Calculations on hexagonal InZnEr (P63/mmc, No. 194) with DFT (r2SCAN) yield a G of 49 GPa and an E of 121 GPa.

With hybrid DFT (HSE06), we obtain for tetragonal TiGe2O6 (P42/mnm, No. 136) a V/N of 9.6 Å3/atom.

Calculations on rhombohedral Cu17Sc2 (R-3m, No. 166) with r2SCAN, quasi-harmonic to first order yield an α_V/3 at 300 K (r2SCAN) of 14.6 10⁻⁶/K, a mean linear CTE (300–1000 K, r2SCAN) of 15.3 10⁻⁶/K, a Grüneisen γ (300 K, r²SCAN) of 1.96 and an isochoric temperature derivative of pressure at 300 K from r2SCAN of 6.00 MPa/K.

Calculations on trigonal Co6H (P-31m, No. 162) with DFT (r2SCAN) yield a V/N of 9.4 Å3/atom.

Calculations on Sr4Ir3C5 (C2/m) with DFT (r2SCAN) yield a calculated density of 7.15 g cm⁻³, a formation energy with respect to competing phases of 24 meV per atom, a cohesive energy E_c of 5.78 eV atom⁻¹ and a D(E_F) of 0.37 per eV per atom.

With r2SCAN+rVV10, we obtain for monoclinic Pd5Te (C2/m, No. 12) a formation enthalpy of -0.22 eV atom⁻¹.

Calculations on tetragonal Sn4RhNi (I422, No. 97) with DFT (r2SCAN) yield a V/N of 19.2 Å3/atom.

With r2SCAN+rVV10, we obtain for a (112) slab of tetragonal W7Zr (P4/mmm, No. 123) an E_surf of 3.51 J/m^2.

With DFT (r2SCAN), we obtain for AlB2-type HfB2 a formation enthalpy of -1.07 eV atom⁻¹. Measurements on HfB2 (P6/mmm) find a formation enthalpy of -336.6 kJ/mol (hexagonal, 298 K).

With r2SCAN+DMFT at 600 K with no U on the anions, we obtain for trigonal Ti9O2N4 (P-3c1, No. 165) a DMFT optical spectral weight below 0.5 eV relative to band theory of 95 %, a visible light transmittance of a 10 nm metal film (DMFT) of 26 %, a flat-surface solar absorptivity calculated by DMFT of 45.4 %, an α(5000 nm) from DMFT of 26.7 per μm, a R(5000 nm) from DMFT of 85 % and an E_g from paramagnetic DMFT optics of 0.0 eV.

With r2SCAN+rVV10, Reuss's bound at 300 K, we obtain for trigonal InCdAsS (P3m1, No. 156) a K_R (300 K, r2SCAN+rVV10) of 59.2 GPa.

Calculations on a (21-30) slab of hexagonal Zn3Ag2Ca (P6/mmm, No. 191) with DFT (r2SCAN) yield an E_surf of 1.00 J/m^2.